diamond cubic Si [Fd-3m], Ga on Si's site next to Zn on Si's site, charge 0, spin 1/2, about Cs symmetry, nucleus: Si with 1 Zn at 2.32 Å and 3 Si at 2.33 to 2.36 Å, 4.06 Å from the atom with the most spin by HSE06 hybrid DFT (remark: probably depends on the cell's size; rough, as it's sensitive to the k-mesh; the isotropic part lacks core polarization) -> isotropic ²⁹Si hyperfine coupling a 14.2 MHz, axial ²⁹Si hyperfine coupling b (A∥ = a + 2b) -1.42 MHz